Simulation summary

Q: What does r2SCAN+rVV10 give for P21/c ZrO2 with 6.25% of the cations replaced by Si (clamped to the polar phase's (111) plane at +2% biaxial strain, in its own lowest orientation, one quasi-random Zr30Si2O64 cell)?
A: The effective coordination number of Si is 4.8, the mean bond distance of Si to its bonded neighbours is 1.757 Å, the effective coordination number of Zr is 6.6, the mean bond distance of Zr to its bonded neighbours is 2.137 Å, the effective coordination number of O is 3.1 and the mean bond distance of O to its bonded neighbours is 2.089 Å.

Q: What does r2SCAN+rVV10 give for monoclinic (P21/c) Hf0.5Zr0.5O2 with Si on 6.25% of the cation sites (clamped to the polar phase's (111) plane at +1% biaxial strain, in its own lowest orientation, one quasi-random Hf15Zr15Si2O64 cell) (remark: the monoclinic phase is strongly distorted)?
A: The effective coordination number of Si is 4.8, the mean bond distance of Si to its bonded neighbours is 1.742 Å, the effective coordination number of Hf is 6.0, the mean bond distance of Hf to its bonded neighbours is 2.106 Å, the effective coordination number of Zr is 6.1 and the mean bond distance of Zr to its bonded neighbours is 2.127 Å.

Q: What does r2SCAN+rVV10 give for HfO2, tetragonal, S.G. P42/nmc, 6.25% of cation sites occupied by Si (clamped to the polar phase's (111) plane at -1% biaxial strain, in its own lowest orientation, one quasi-random Hf30Si2O64 cell) (remark: the tetragonal cell is distorted, and is tetragonal only on average)?
A: The effective coordination number of Si is 4.0, the mean bond distance of Si to its bonded neighbours is 1.669 Å, the effective coordination number of Hf is 6.4, the mean bond distance of Hf to its bonded neighbours is 2.124 Å, the effective coordination number of O is 3.0 and the mean bond distance of O to its bonded neighbours is 2.067 Å.

Q: What does r2SCAN+rVV10 give for P21/c-phase HfO2 doped with silicon (6.25% of cations) and containing uncompensated oxygen vacancies (1.56% of oxygen sites) (stress-free, one quasi-random Hf30Si2O63 cell)?
A: The effective coordination number of Si is 3.9, the mean bond distance of Si to its bonded neighbours is 1.758 Å, the effective coordination number of Hf is 6.5, the mean bond distance of Hf to its bonded neighbours is 2.114 Å, the effective coordination number of O is 3.1 and the mean bond distance of O to its bonded neighbours is 2.081 Å.